{"formula": "cobalt ditelluride", "sg": "P-3m1", "case": "relaxed using the r2SCAN functional", "xc": "HSE06 + Boltzmann transport with a constant mean free path", "remark": "the same calculation in r2SCAN missed its lab check; without dispersion, so weakly bound layers or chains may lie too far apart; so anisotropic that a polycrystal's value can lie far from the mean", "apparent carrier concentration from the magnitude of the mean Hall coefficient at 295 K [×10²² cm⁻³]": 1.84, "Hall mobility at 295 K normalized to a 1 nm mean free path [cm²/(V s)]": 2.13}
{"formula": "NbIr", "sg": "Pmma", "case": "r2SCAN structure, axes b < c < a", "xc": "LAK + Boltzmann transport with a constant mean free path", "remark": "the same calculation in r2SCAN missed its lab check", "apparent carrier concentration from the magnitude of the mean Hall coefficient at 295 K [×10²² cm⁻³]": 9.11, "Hall mobility at 295 K normalized to a 1 nm mean free path [cm²/(V s)]": 0.811}